First-principles data

Sn<sub>2</sub>PtFeTa<sub>2</sub> [I-42d] / r2SCAN / 1D u<sub>rms</sub>(Ta) at 0 K: 0.028 angstrom / 1D u<sub>rms</sub>(Fe) at 0 K: 0.036 angstrom / 1D u<sub>rms</sub>(Pt) at 0 K: 0.027 angstrom / 1D u<sub>rms</sub>(Sn) at 0 K: 0.032 angstrom